Simulation summary

We ran r2SCAN on HSE06 geometries on the Si–O complex (Si$_\text{Hf}$–O$_\text{i}$) in monoclinic hafnium(IV) oxide (P2$_1$/c) (charge -1, spin 1/2, about C1 symmetry, nucleus: Hf with 7 O at 2.04 to 2.27 Å, 2.14 Å from the atom with the most spin) (remark: this charge is never the stable one) and found that its spin-up minus spin-down electron count in the atom's Voronoi cell is -0.007 electrons.